DFT results

ωB97M-V/SMD//B3LYP-D4 predicts that the second transition state in the aqueous cleavage of the Si-N bond of SiCl(OH)2-NHSiH3 (a cluster model of nitride with leftover Cl) by H3PO4 (3 further explicit waters, etchant at 1 mol/L, associative path; at this point: 2 H transfers) has a Wiberg bond order (WBO) of the silicon–nitrogen bond to the leaving group of 0.66, a net atomic charge of the silicon centre from intrinsic atomic orbitals of 1.76 e and an IAO charge on the leaving N of -1.08 e.

CCSD(T)//PBE0-D3(BJ) predicts that the gas-phase reaction Be(NEt2)2 → BeH(NEt2) + EtN=CHMe (remark: not checked against measurements; the saddle lies below the separated products) has a ΔH‡ (298 K), one step of 160.9 kJ mol⁻¹.

HSE06//r²SCAN+rVV10 gives the removal of one surface atom as SiF4(g) on F-substituted α-cristobalite SiO2(101) (4.9 F/nm² before substitution, 1.8 O/nm² removed, 2 F added per O removed) (1.63 nm² slab cell) (remark: not checked against measurements; an upper bound) a ΔE_removal at the most favorable site found, with any ligands drawn from the surface of 2.03 eV.

LC-ωPBE-D3(BJ)/SMD//B3LYP-D4 predicts that the aqueous cleavage of the Si-O bond of Si(OSi(OH)3)F2-OSi(OH)3 (a cluster model of SiO2) by HF with H3O⁺ (associative reaction path, 1 M etchant as a preformed complex, 3 added explicit waters) (remark: this method missed its lab check; the change with temperature is unreliable) has a log10 of the pseudo-first-order Eyring rate constant per bond in s⁻¹ at 80 °C and 1 mol/L preassociated etchant of 3.4.